DFT results

Q: What does SevenNet-l3i5 (machine-learned potential) give for BiFe₂O₆Ti (R3) (remark: without LO-TO splitting)?
A: The top optical phonon is 579 cm⁻¹.

Task: estimate the rSCAN result for AlInO₃ (R3c).
Answer: calculated smallest direct gap 3.080 eV